DFT results

C36 Ni1 Si35 (P3m1) by HSE06 -> theoretical band gap 0.00 eV